DFT results

1. SnSi3 (space group P-3m1, no. 164), pressurized to 3 GPa: GGA-PBEsol (remark: without LO-TO splitting) highest zone-center phonon frequency 483 cm⁻¹
2. BeZn2O3 (space group Imm2, no. 44): PET-OMat-S (machine-learned potential) lowest optical phonon at the zone centre (negative if imaginary) 116.2 cm⁻¹
3. CaInVF6 (space group P312, no. 149), -2.25% strain along the [0001] axis, no transverse cell relaxation: HSEsol lowest optical phonon at the zone centre (negative if imaginary) 54.26 cm⁻¹
4. LiZrSe2 (space group P-3m1, no. 164): optB88-vdW density of states within about 0.2 eV of the Fermi level 0.423 states/eV per atom, mean Fermi velocity 4.981 10⁵ m/s
5. Cs2SrZn2Se3S (space group Cm, no. 8): r²SCAN highest zone-centre vibration of the computed cell 250.9 cm⁻¹, energy of mixing from Cs2SrZn2Se4 and Cs2SrZn2S4 in the C2/m structure 8.821 meV/atom
6. Sr2ZnGe3 (space group Cm): GGA-PBEsol density 5.515 g/cm³, mean distance to the nearest neighbour 2.749 Å, lattice constant a 10.84 Å, lattice constant b 4.394 Å, lattice constant c 7.281 Å, β of the conventional cell 127.2 °
7. Ag2Sb (space group Fm-3m, no. 225): HSE (remark: without LO-TO splitting) highest zone-center phonon frequency 132 cm⁻¹
8. RaHfO3 (space group Pm-3m, no. 221): GGA-PBEsol (remark: without LO-TO splitting) highest zone-center phonon frequency 480 cm⁻¹
9. MgZn2SeTe2 (space group I-4m2): PET-OMAD-S (machine-learned potential) highest zone-centre vibration of the computed cell 291.9 cm⁻¹
10. Tl2SnHg2Te4 (space group C2/m, no. 12): GGA-PBEsol bulk modulus 27 GPa
11. Heusler MnCo2Si (space group Fm-3m, no. 225), under biaxial strain of +4.5% in the (110) plane: WC density of states within about 0.2 eV of the Fermi level 0.332 states/eV per atom, mean Fermi velocity 4.803 10⁵ m/s, spin polarisation near the Fermi level 97.02 %, largest spin moment on one atom 2.946 μB [experiment: unstrained MnCo2Si (L21, Fm-3m): ordered moment 3.6 μB (for Mn)]
12. GaNbF6 (space group Fm-3m, no. 225): GGA-PBEsol formation energy -2.77 eV per atom
13. Pd3Cu2Ge (space group Cmmm, no. 65), -3% strain along the [010] axis, no transverse cell relaxation: r²SCAN mean distance to the nearest neighbour 2.559 Å, shortest distance from Ge to its first shell of neighbours 2.541 Å, longest distance from Ge to its first shell of neighbours 2.826 Å
14. ZrTiPbO2 (space group Cmcm): optB88-vdW (remark: doubtful: it includes the strain energy of another functional's geometry) formation energy -2.11 eV per atom
15. Rh3AsP (space group I212121): WC density of states within about 0.4 eV of the Fermi level 0.564 states/eV per atom
16. InGa4P2Sb3 (space group R3m, no. 160), pressurized to 4 GPa: GGA-PBEsol (remark: without LO-TO splitting) highest zone-center phonon frequency 370 cm⁻¹
17. Pb3Hf2TiO9 (space group P3m1, no. 156): WC (remark: doubtful: it includes the strain energy of another functional's geometry) formation energy -2.59 eV per atom
18. Mg2Hg4Te3Se3 (space group P1, no. 1): GGA-PBEsol volume 30.9 Å³ per atom
19. Y2IrAgC (space group P4/mmm, no. 123): PET-OMat-S (machine-learned potential) highest zone-centre vibration of the computed cell 941.3 cm⁻¹
20. Sr6AsP3 (space group Cm, no. 8): PET-MAD-S 1.6 (machine-learned potential) (remark: doubtful: it relaxed to a cell whose proportions differ from the given one's by over 8%) bulk modulus 34 GPa
21. ZnAl4P4S (space group R3m, no. 160): MACE-MPA-0 (machine-learned potential) elastic constant C44 32.63 GPa, Poisson's ratio (Hill average) 0.306, longitudinal speed of sound in a polycrystal 7.263 km/s, transverse speed of sound in a polycrystal 3.839 km/s, elastic Debye temperature 465.7 K
22. BeMgSi2As4 (space group I-42m), on the lattice of BeMgGe2As4: r²SCAN lowest optical phonon at the zone centre (negative if imaginary) 103.6 cm⁻¹
23. Hf8TeSeS2 (space group Imm2, no. 44): r²SCAN+SOC (remark: doubtful: it includes the strain energy of another functional's geometry) energy of mixing from Hf4SeS and Hf4TeS in the P-6m2 structure 13.42 meV/atom
24. Rb2SeI4 (space group I4/mmm), on the lattice of K2SeI4: SevenNet-0 (machine-learned potential) (remark: without LO-TO splitting) highest zone-center phonon frequency 151 cm⁻¹